{"formula": "interstitial H near the interface of amorphous Al2O3 on β-Ga2O3(-201)", "case": "5.3 Å into the amorphous Al2O3 from interface 1, bonded to 1 O at charge +1, bonded to 2 Al at charge -1", "xc": "HSE06", "remark": "one site in one model; a metastable level; this method missed its lab check", "ε(0/-1) − E_VBM(β-Ga2O3) [eV]": 2.45, "transition level below conduction band of β-Ga2O3 (0/-1) [eV]": 1.74, "thermodynamic transition level ε(0/-1) relative to the valence band maximum of amorphous Al2O3 [eV]": 1.78, "E_c − E(0/-1), amorphous Al2O3 [eV]": 3.66}